Calculated properties

| Formula | Symmetry | Case | Theory | Remark | Result |
|---|---|---|---|---|---|
| AuInTe2 | I-42d | - | r²SCAN+rVV10 | - | formation energy -0.2 eV atom⁻¹ |
| Ca2AuAs2 | #187 | neutral V_Ca defect, Ca-rich | DFT-r2SCAN | - | energy of formation 0.4 eV |
| LiIrSn2 | #225 | - | optB86b-vdW | - | formation energy -0.3 eV atom⁻¹ |
| Mg8TiMo15O32 | #12 | - | r²SCAN+U | - | formation energy -2.3 eV atom⁻¹ |
| CsTh2Co2Ni4Si4As2 | I4/mmm | - | DFT-r2SCAN | the magnetic order is undecided | maximum magnetic moment on an individual atom 0.93 μ_B; μ_0M_s 0.08 T; absolute value of the spin polarization at E_F 13 %; energy gain of the FM state over the most stable alternative spin configuration 0.0 meV per magnetic atom |
| Ni6CuGe (111) | #225 | - | DFT-r2SCAN | - | specific surface energy 1.8 J/m2 |
| Rb2Rh4SiAs3 | #115 | - | DFT-r2SCAN | - | density 6.14 g cm⁻³; decomposition energy ΔE_d (compound minus competing phases) 273 meV per atom; cohesive energy E_c 4.10 eV atom⁻¹; Fermi-level density of states 0.40 per eV per atom |
| OsAsP | Pmn21 | (110) surface | DFT-r2SCAN | - | vacuum work function 5.0 eV |